{"formula": "low-cristobalite SiO₂(101) with 4.9 single silanol groups per square nanometre", "case": "reaction O-CrO2Cl* + H2O → O-CrO2(OH)* + HCl (co-reactant's ligand exchange; following O-H* + CrO2Cl2 → O-CrO2Cl* + HCl; the grafted Cr is bonded to one O of the surface), 1.63 nm² simulation cell", "xc": "RPBE//r2SCAN+rVV10", "remark": "not checked against measurements", "adsorption energy before reaction (negative if bound) [eV]": -0.34, "reaction energy (from the separated reactants to the separated products) [eV]": 0.33, "reaction energy (from the separated reactants to the separated products, at the best site found) [eV]": 0.24, "reaction energy (from the separated reactants to the adsorbed products, before desorption) [eV]": 0.28, "desorption energy of the gaseous product [eV]": 0.06}
{"formula": "baddeleyite-type hafnium(IV) oxide", "case": "W_Hf-La_Hf associate, charge -1, spin 1, about C1 symmetry, nucleus: Hf with 7 O at 2.05 to 2.26 Å, 3.4 Å from the atom with the most spin", "xc": "DD-PBE0 on HSE06 geometries", "remark": "hardly checked against measurements for such a metal; the isotropic part lacks core polarization", "isotropic ¹⁷⁷Hf hyperfine coupling a [MHz]": 6.82, "axial ¹⁷⁷Hf hyperfine coupling b (A∥ = a + 2b) [MHz]": -0.21}